{"formula": "La2B4O8BrCl", "sg": "P1", "xc": "PBE", "remark": "doubtful: it includes the strain energy of another functional's geometry", "energy of mixing from LaB2O4Cl and LaB2O4Br in the P-1 structure [meV/atom]": 1.502}